Formula	Symmetry	System	Theory	Remark	Result
LaIrSi<sub>3</sub>	I4mm	-	r²SCAN	-	N(E) within ~0.4 eV of E<sub>F</sub> 0.295 states/eV per atom
NbMoS4	P-3m1	As substituting for S (site 4 of 4), 12.5% As	r²SCAN	doubtful	N(E) within ~0.4 eV of E<sub>F</sub> 0.566 states/eV per atom
hexagonal Laves phase HfAl<sub>2</sub>	-	-	r²SCAN+rVV10	doubtful: the average over energy may be far from the value at the Fermi level itself, and can even change the other way	N(E) within ~0.4 eV of E<sub>F</sub> 0.317 states/eV per atom
rutile vanadium(IV) oxide	-	neutral vanadium-site vacancy (v<sub>V</sub>), 24-atom supercell	GGA-PBE	-	N(E) within ~0.4 eV of E<sub>F</sub> 0.301 states/eV per atom; spin polarization near the Fermi level 64.86 %; M<sub>tot</sub> per cell 2.979 Bohr magnetons; max. atomic spin moment m<sub>s</sub> 0.838 Bohr magnetons
Ba<sub>2</sub>LaCu<sub>2</sub>TaO<sub>8</sub>	P4/mmm	-	r²SCAN	-	N(E) within ~0.4 eV of E<sub>F</sub> 0.132 states/eV per atom
HfNbS<sub>4</sub>	P-3m1	Nb-site Ta (Ta<sub>Nb</sub>), 1 of 4 replaced	r²SCAN+rVV10	-	N(E) within ~0.4 eV of E<sub>F</sub> 0.322 states/eV per atom
Pt<sub>3</sub>Ni<sub>5</sub>Si<sub>4</sub>	P3m1	Si-site Bi (Bi<sub>Si</sub>) (next to 8 Ni and 3 Pt), 25% Bi doping	GGA-PBE	-	N(E) within ~0.4 eV of E<sub>F</sub> 0.490 states/eV per atom
TiVO<sub>4</sub>	Cmcm	-	WC	-	N(E) within ~0.4 eV of E<sub>F</sub> 0.457 states/eV per atom; spin polarization near the Fermi level 48.72 %; max. atomic spin moment m<sub>s</sub> 0.412 Bohr magnetons
Ti4Si3Ge	Fmmm	Sb substituting for Ge, 1 in 4	r²SCAN+rVV10	-	N(E) within ~0.4 eV of E<sub>F</sub> 0.586 states/eV per atom
Ga<sub>2</sub>PSb	R3m	neutral interstitial H (H<sub>i</sub>), 28-atom supercell	r²SCAN+SOC	-	N(E) within ~0.4 eV of E<sub>F</sub> 0.119 states/eV per atom
YRu<sub>3</sub>B<sub>2</sub>	P6/mmm	B-site P (P<sub>B</sub>), 16.7% P doping	GGA-PBE	-	N(E) within ~0.4 eV of E<sub>F</sub> 0.577 states/eV per atom
TaWSi<sub>4</sub>	Cmmm	neutral Si-site vacancy (V<sub>Si</sub>) (next to 5 Si, 3 Ta and 2 W), 36-atom supercell	r²SCAN	-	N(E) within ~0.4 eV of E<sub>F</sub> 0.315 states/eV per atom